First-principles data

r2SCAN and r2SCAN+rVV10 predicts that ScTaS4 (space group P2/m) (remark: has imaginary modes) has an ε∞ of 10.9, a refractive index of 3.31, a n_max − n_min of 1.284, a sub-gap reflectivity R of 0.287, an electronic contribution to the polarizability of 23.3 Å³ per formula unit and a wavenumber of the highest-lying longitudinal polar phonon of 376 cm-1.

HSE predicts that SrLaMnTaO6 (space group Pc) has an ε∞ of 4.22, a refractive index of 2.05, a n_max − n_min of 0.023, a sub-gap reflectivity R of 0.119 and an electronic contribution to the polarizability of 16.4 Å³ per formula unit.

HSE gives CoSeO3·H2O (space group P21/c) an ε∞ of 3.14, a refractive index of 1.77, a n_max − n_min of 0.153, a sub-gap reflectivity R of 0.078 and an electronic contribution to the polarizability of 8.56 Å³ per formula unit.

HSE gives orthorhombic CsAgCl2 an ε∞ of 3.08, a refractive index of 1.75, a n_max − n_min of 0.022, a sub-gap reflectivity R of 0.075 and an electronic contribution to the polarizability of 11.3 Å³ per formula unit.

r²SCAN gives CaLaGa3O7 (space group Cmm2) (remark: has imaginary modes) an ε∞ of 3.46, a refractive index of 1.86, a n_max − n_min of 0.048, a sub-gap reflectivity R of 0.090, an electronic contribution to the polarizability of 17.9 Å³ per formula unit and a wavenumber of the highest-lying longitudinal polar phonon of 807 cm-1.

r2SCAN and r2SCAN+rVV10 predicts that SrH4P2O6 (space group P-1) has an ε∞ of 2.52, an ionic contribution to the dielectric constant of 2.77, a refractive index of 1.59, a n_max − n_min of 0.064, a sub-gap reflectivity R of 0.051 and an electronic contribution to the polarizability of 11.7 Å³ per formula unit.

r²SCAN predicts that K3Si(NO3)F6 (space group P63/mmc) has an ε∞ of 2.04, an ionic contribution to the dielectric constant of 3.76, a refractive index of 1.43, a n_max − n_min of 0.078, a sub-gap reflectivity R of 0.031 and an electronic contribution to the polarizability of 11.9 Å³ per formula unit.

r2SCAN and HSE06 predicts that SrCrSeO6 (space group C2) has an ε∞ of 3.87, an ionic contribution to the dielectric constant of 8.20, a refractive index of 1.97, a n_max − n_min of 0.375, a sub-gap reflectivity R of 0.106 and an electronic contribution to the polarizability of 13.3 Å³ per formula unit.